Calculated properties

Crystal  Symmetry  Case  Method  Result
triclinic intermetallic Ta3W3Mo2  No. 2  -  DFT-PBEsol  electronic density of states near the Fermi level (within about 0.4 eV) 0.514 states/eV per atom
epsilon-TiO  -  Ge-on-Ti substitution (GeTi) (6-fold site), site fraction 1/18  DFT (LDA)  electronic density of states near the Fermi level (within about 0.4 eV) 0.202 states/eV per atom
orthorhombic Sc2IrPd3Si4 (scandium iridium palladium silicide)  No. 21  Ni-on-Pd substitution (NiPd) (4-fold site), site fraction 1/9  DFT (r2SCAN)  electronic density of states near the Fermi level (within about 0.4 eV) 0.417 states/eV per atom
tetragonal intermetallic TiAl3  No. 139  -  optB86b-vdW  electronic density of states near the Fermi level (within about 0.4 eV) 0.388 states/eV per atom
tetragonal intermetallic FePtNi2  No. 123  neutral Fe-on-Ni antisite (FeNi), cell size N_atoms = 32  DFT (r2SCAN)  electronic density of states near the Fermi level (within about 0.4 eV) 0.604 states/eV per atom; spin polarisation in the vicinity of the Fermi level -60.05 %; total magnetic moment per cell 44.37 μB; highest spin moment of any atom 3.364 μB
tetragonal intermetallic Pt8Au  No. 139  -  r2SCAN+SOC  electronic density of states near the Fermi level (within about 0.4 eV) 1.272 states/eV per atom
orthorhombic intermetallic Ta3NbW2Ru2  No. 25  neutral vacancy on the Ta sublattice (VTa) (site 2 of 3), cell size N_atoms = 32  DFT-PBEsol  electronic density of states near the Fermi level (within about 0.4 eV) 0.605 states/eV per atom
trigonal HfSnS2Te2  No. 156  neutral Sn-on-Hf antisite (SnHf), cell size N_atoms = 24  N12  electronic density of states near the Fermi level (within about 0.4 eV) 0.293 states/eV per atom
Co3Cu4  R3m  -  DFT (r2SCAN)  electronic density of states near the Fermi level (within about 0.4 eV) 0.536 states/eV per atom; spin polarisation in the vicinity of the Fermi level -49.74 %; highest spin moment of any atom 1.848 μB
Mg3ScPt12  P4/mmm  neutral Mg-on-Pt antisite (site 5 of 5), 32-atom cell  DFT-PBEsol  electronic density of states near the Fermi level (within about 0.4 eV) 0.670 states/eV per atom
tetragonal La2VPt3Si4 (lanthanum vanadium platinum silicide)  No. 115  -  DFT (r2SCAN)  electronic density of states near the Fermi level (within about 0.4 eV) 0.456 states/eV per atom; spin polarisation in the vicinity of the Fermi level 6.50 %; highest spin moment of any atom 2.057 μB
orthorhombic intermetallic Hf5NbRu6  No. 71  -  DFT (LDA)  electronic density of states near the Fermi level (within about 0.4 eV) 0.579 states/eV per atom